Relaxed structures from a DFT study of IrF6 adsorbed on Ir(111) precovered with 3.9 NH per nm²

They can include metastable forms and reference structures, such as a clean host or a free molecule. Learned potentials proposed many of the starting structures, and made any amorphous part.

A slab (F6H4Ir97N4, net moment 1.1 μB), relaxed in rev-vdW-DF2 with the first 64 atoms held:
111
Lattice="10.9144 0 0 -5.4572 9.4522 0 0 0 27.5" pbc="T T F"
Ir 1.364 0.788 6
Ir 4.093 0.788 6
Ir 6.822 0.788 6
Ir 9.55 0.788 6
Ir 0 3.151 6
Ir 2.729 3.151 6
Ir 5.457 3.151 6
Ir 8.186 3.151 6
Ir -1.364 5.514 6
Ir 1.364 5.514 6
Ir 4.093 5.514 6
Ir 6.822 5.514 6
Ir -2.729 7.877 6
Ir 0 7.877 6
Ir 2.729 7.877 6
Ir 5.457 7.877 6
Ir 0 0 8.228
Ir 2.729 0 8.228
Ir 5.457 0 8.228
Ir 8.186 0 8.228
Ir -1.364 2.363 8.228
Ir 1.364 2.363 8.228
Ir 4.093 2.363 8.228
Ir 6.822 2.363 8.228
Ir -2.729 4.726 8.228
Ir 0 4.726 8.228
Ir 2.729 4.726 8.228
Ir 5.457 4.726 8.228
Ir -4.093 7.089 8.228
Ir -1.364 7.089 8.228
Ir 1.364 7.089 8.228
Ir 4.093 7.089 8.228
Ir 0 1.575 10.456
Ir 2.729 1.575 10.456
Ir 5.457 1.575 10.456
Ir 8.186 1.575 10.456
Ir -1.364 3.938 10.456
Ir 1.364 3.938 10.456
Ir 4.093 3.938 10.456
Ir 6.822 3.938 10.456
Ir -2.729 6.301 10.456
Ir 0 6.301 10.456
Ir 2.729 6.301 10.456
Ir 5.457 6.301 10.456
Ir -4.093 8.665 10.456
Ir -1.364 8.665 10.456
Ir 1.364 8.665 10.456
Ir 4.093 8.665 10.456
Ir 1.364 0.788 12.684
Ir 4.093 0.788 12.684
Ir 6.822 0.788 12.684
Ir 9.55 0.788 12.684
Ir 0 3.151 12.684
Ir 2.729 3.151 12.684
Ir 5.457 3.151 12.684
Ir 8.186 3.151 12.684
Ir -1.364 5.514 12.684
Ir 1.364 5.514 12.684
Ir 4.093 5.514 12.684
Ir 6.822 5.514 12.684
Ir -2.729 7.877 12.684
Ir 0 7.877 12.684
Ir 2.729 7.877 12.684
Ir 5.457 7.877 12.684
Ir 2.719 0.006 14.904
Ir 10.907 0 14.892
Ir 1.361 2.363 14.926
Ir 4.095 2.37 14.922
Ir 6.832 2.362 14.893
Ir 9.552 2.356 14.898
Ir 0.009 4.715 14.925
Ir 2.736 4.726 14.924
Ir 5.47 4.728 14.89
Ir 8.177 4.714 14.895
Ir -1.359 7.087 14.876
Ir 1.369 7.084 14.858
Ir 4.092 7.086 14.911
Ir 6.812 7.079 14.899
Ir 0.009 9.449 14.893
Ir 2.73 9.441 14.921
Ir 5.443 1.51 17.065
Ir 0.015 1.576 17.098
Ir 2.757 1.556 17.104
Ir 1.37 3.919 17.098
Ir 4.109 3.939 17.098
Ir -1.358 3.958 17.138
Ir -2.664 6.327 17.067
Ir -0.06 6.279 17.146
Ir 2.688 6.302 17.105
Ir -4.055 8.641 17.133
Ir -1.394 8.664 17.055
Ir 4.105 8.696 17.145
Ir 8.186 1.533 17.156
Ir 1.372 8.713 17.161
Ir 6.827 3.938 17.278
Ir 5.469 6.29 17.264
N 8.276 3.093 18.432
N 1.326 7.084 18.359
N 5.477 7.97 18.429
N 5.363 4.66 18.486
F -0.064 1.534 19.25
F 2.796 1.545 19.275
F 1.396 4.009 19.262
H 1.321 7.043 19.386
H 8.364 3.066 19.456
H 5.296 4.622 19.511
H 5.506 8.059 19.453
Ir 1.357 2.359 20.404
F 1.315 0.763 21.433
F -0.045 3.151 21.415
F 2.717 3.155 21.465
